Computed values

[r2SCAN+rVV10] amorphous Si3N4 with 4.3 NH2 and 4.3 NH per nm², RuO4 adsorbed on a full inhibitor layer of 1,2,4-triazole (bound by triazole + NH2* → C2H2N3* + NH3; 3.4 per nm²), 1.16 nm² cell (remark: one patch of a glass that a learned potential made; the slab has a lower form): shortest distance from the molecule's O to the surface's Si = 2.80 Å, height of the precursor's Ru above the undisturbed layer's top heavy atom = -0.6 Å, net Bader charge of the adsorbed molecule = -0.09 e
[ωB97X-D3(BJ)] gaseous CHBrI2⁻, doublet, anion of: bromodiiodomethane: zero-point energy = 0.417 eV, lowest harmonic wavenumber = 38 cm-1, highest harmonic wavenumber = 3195 cm-1
[CCSD(T)//ωB97X-D3(BJ)] gas-phase dissociative ionization e⁻ + GaEt2Cl → GaEtCl⁺ + C2H5 + 2 e⁻ (remark: not checked against measurements): thermochemical threshold energy at 0 K = 9.90 eV
[DFT-HSE06] fluorite calcium difluoride, interstitial P, in the energetically most favorable arrangement on its migration route (remark: a rival form or path lies close; not checked against measurements): lowest principal value of the elastic dipole (positive if it expands the crystal) (charge -1, Fermi level at the valence band top) = 16.1 eV, middle principal value of the elastic dipole (positive if it expands the crystal) (charge -1, Fermi level at the valence band top) = 19.7 eV, highest principal value of the elastic dipole (positive if it expands the crystal) (charge -1, Fermi level at the valence band top) = 24.1 eV
[r2SCAN+rVV10] hydroxylated α-Al2O3(0001), with 15.3 bridging OH per nm², reaction O-H* + SiH(NMe2)3 → O-SiH(NMe2)2* + HNMe2 (first ligand exchange), 1.37 nm² cell: H-N distance at the transition state (a bond that the reaction forms) = 1.06 Å, Si-O distance at the transition state (a bond that the reaction forms) = 2.57 Å, O-H distance at the transition state (a bond that the reaction breaks) = 1.78 Å, Si-N distance at the transition state (a bond that the reaction breaks) = 1.87 Å, lower bound on the transition state's imaginary frequency = 98 cm-1
[ωB97M-V/SMD//B3LYP-D4] the aqueous cleavage of the Al-O bond of AlF2(H2O)-OAl(OH)2(H2O) (a cluster model of Al2O3) by H2O2 (keeping its O-O bond), 3 further explicit waters, etchant at 1 mol/L, a path on which the metal first binds the new group (remark: this method missed its lab check; includes the metal's uptake of water; the metal may hold too few waters; forms with a further bridge, which can be much lower, were left out): electronic energy of the product complex relative to the separated reactants = -56.9 kJ/mol
[RPBE on rescaled rev-vdW-DF2 geometries] single P-for-Ni substitution 1.7 Å under the mixed Ni–Si termination of NiSi(111), b < a < c setting, P relaxes off-site (remark: the same calculation in rev-vdW-DF2 missed its lab check on pure metals; a host atom moved far off its site; metastable, as the impurity lies over 1 eV lower away from the site): substitution energy (P taken from gaseous PH3 minus 3/2 H2, Ni returned to ferromagnetic solid Ni) = 1.80 eV, segregation energy (from the like site 4.0 Å deep, negative if this site is favored) = -0.85 eV
[DD-RSH-CAM] monoclinic zirconium oxide (P2_1/c), interstitial C: distance from the C atom to its nearest neighbour, O (charge +4) = 1.26 Å, distance from the C atom to its nearest neighbour, O (charge +2) = 1.29 Å, distance from the C atom to its nearest neighbour, O (charge 0) = 1.42 Å
[RPBE-D3//r2SCAN+rVV10] Zr(NEt2)4 adsorbed on α-cristobalite SiO2(101) with 4.9 single silanols per nm², coverage 0.61 per nm², reacted: ZrC16H42N4 (with H2 from the surface, on O) (remark: the same calculation in r2SCAN+rVV10 missed its lab check; other products may be lower): reactive adsorption energy from the gas (negative if exothermic) = -2.32 eV
[LC-ωPBE-D3(BJ)/SMD//B3LYP-D4] the aqueous cleavage of the Ge-Ge bond of GeH2F-GeH3 (a cluster model of germanium) by water, 3 further explicit waters, in pure water, an alternative to the lowest path found, associative path (remark: this method missed its lab check; rough, as a constrained structure stands in for a saddle; ωB97M-V's barriers for Ge and SiGe are far above those from measured etch rates): Gibbs energy barrier at 25 °C (largest rise from the reactants or any minimum reached first) = 165.8 kJ/mol
[RPBE on r2SCAN+rVV10 geometries] short-circuited Ir/KNbO3/Ir heterostructure (tetragonal P4mm film, all layers (001)-oriented), 17 cation planes thick, ending in KO, fcc Ir strained to fit the film, abrupt single-domain model (remark: the same calculation in r2SCAN+rVV10 missed its lab check; carriers spilled into the film in r2SCAN+rVV10, so barriers and fields reflect a pinned band edge, not the interface; includes any change in the interface's bonding): change in the electron barrier on polarization switching (pointing away from the electrode minus toward it) = 0.49 eV
[rev-vdW-DF2] BH2OC(CH3)(CHC(CH3)(O)) adsorbed on Pt(111): longest C-C bond length within the adsorbate = 1.52 Å
[DFT-r2SCAN] In-Ga-Zn oxide (amorphous, 2:1:1 metal atomic ratio), H atom (of a hydroxyl; nearest O at 1.004 and 1.61 Å; its O has In at 2.13 Å (which has 6 O), In at 2.18 Å (6 O), In at 2.51 Å (5 O)) at interstitial H (charge -1; as a hydroxyl; nearest metals In at 2.8 Å, In at 2.8 Å, In at 2.9 Å, In at 3.0 Å and In at 3.1 Å) (remark: such values missed their lab check, which had only other elements; a learned potential made the glass; it may ionize in a larger cell; metals trap two of the electrons, and in HSE06 such forms are almost never as stable as charge +1; includes a lasting rearrangement of the glass): quadrupole coupling C_Q of ²H = 0.185 MHz, field-gradient asymmetry η = 0.04
[transition-state theory on PBE0-D3(BJ)] gas-phase reaction SiMe3(OEt) + HF → SiMe3F + EtOH (remark: not checked against measurements; the barrier from the reactants' complex may be much higher): log10 of the rate per molecule in s⁻¹ under 100 Pa of the co-reactant (200 °C) = -5.3, log10 of the rate per molecule in s⁻¹ under 100 Pa of the co-reactant (300 °C) = -4.0, log10 of the rate per molecule in s⁻¹ under 100 Pa of the co-reactant (400 °C) = -3.1
[DFT-r2SCAN] amorphous In-Zn oxide (In:Zn = 1:3), 18 In atoms, defect-free, quenched sample 3 (remark: not checked against measurements; a learned potential made the glass): standard deviation over atoms of the initial-state In 1s shift = 0.21 eV, lowest initial-state In 1s binding-energy shift (relative to their mean) = -0.39 eV, highest initial-state In 1s binding-energy shift (relative to their mean) = 0.43 eV
[ωB97M-V//PBE0-D3(BJ)] gas-phase reaction CH3C(O)NCH2 → CH3CO + CH2N (remark: not checked against measurements): reaction enthalpy at 298 K = 307.7 kJ/mol
[r2SCAN+rVV10//rev-vdW-DF2] the reaction N2H4* → 2 NH2* on Ru(0001) precovered with 2.5 acac per nm², 1.59 nm² cell, acac: acetylacetonate (remark: not checked against measurements): reaction energy (each species adsorbed separately) = -1.41 eV
[LAK ΔSCF on r2SCAN geometries] amorphous InGaZnO4 of low density (5.53 g/cm³), O atom (of a hydroxyl; neighbours Ga at 1.92 Å (which has 4 O), Ga at 1.92 Å (4 O); H at 0.983 Å; 0.98 Å from the defect) at interstitial H (charge -1; as a hydroxyl; nearest metals Ga at 2.3 Å, Ga at 2.4 Å, Ga at 3.0 Å, Ga at 3.0 Å and Ga at 3.1 Å) (remark: a learned potential made the glass; metals trap two of the electrons, and in HSE06 such forms are almost never as stable as charge +1; includes a lasting rearrangement of the glass; without the cell's charged background, about 0.2 eV higher per unit of positive charge): core-level O 1s binding-energy shift (relative to its element's mean in the defect-free film) = 2.07 eV
[DFT-PBEsol] layered hexagonal (held flat) Ga0.75Sc0.25N with Gd on 2.08% of the cation sites, stress-free, one quasi-random Ga35Sc12GdN48 cell (remark: not checked against measurements): lattice constant a = 3.434 Å, lattice constant c = 4.575 Å
[DFT-r2SCAN] In-Ga-Zn oxide (amorphous, 3:1:1 metal atomic ratio), Zn atom (bonded to 5 O; 3.14 Å from the defect) at an O vacancy holding two H (charge +2; as one H on metal and a hydroxyl; the missing O was bonded to 2 In and 2 Zn; nearest metals In at 2.0 Å, Zn at 2.2 Å, In at 2.4 Å, Zn at 2.7 Å and Zn at 3.1 Å) (remark: not checked against measurements; a learned potential made the glass; without the cell's charged background, about 0.2 eV higher per unit of positive charge; with the core hole its sign may differ): initial-state Zn 1s binding-energy shift (relative to its element's mean in the defect-free film) = 0.29 eV, initial-state Zn 1s binding-energy shift (relative to the same atom without the defect) = 0.15 eV
[ωB97M-V//ωB97X-D3(BJ)] gaseous SnMe3(OSiH3), name: trimethyl(siloxo)tin: change in the cation's energy on relaxing from the neutral's geometry = -0.77 eV
[HSE06 ΔSCF on r2SCAN geometries] In-Ga-Zn oxide (amorphous, 4:1:1 metal atomic ratio), O atom (neighbours Ga at 1.83 Å (which has 5 O), In at 2.09 Å (6 O), In at 2.18 Å (5 O)), defect-free, melt-quenched sample 3 (remark: not checked against measurements; a learned potential made the glass): core-level O 1s binding-energy shift (relative to its element's mean in the defect-free film) = -0.29 eV
[optB86b-vdW] a parallel bilayer of PtS2 on HfS2 midway between AbC AbC and AbC BcA stacking, sites lettered from the bottom, anions in capitals, strained to a common lattice (remark: not checked against measurements; sensitive to the choice of valence shells): energy relative to AbC AbC stacking = 31.89 meV per unit cell, interlayer spacing between the facing atomic planes = 3.053 Å
[rev-vdW-DF2//r2SCAN+rVV10] Si(100)-(2×1):F with one F per dimer atom, etch step (*Si)2(*SiF)Si• + Br2(g) → (*Si)2(*SiF)SiBr + Br(g) (the dangling bond taking Br from Br2), periodic slab with a lateral area of 1.18 nm² (remark: r2SCAN+rVV10 missed its lab check on barriers; no saddle was found; other bonds change too; semilocal DFT tends to lower or remove radicals' barriers): overall barrier (largest rise from any state to a later one, desorption included) = 1.70 eV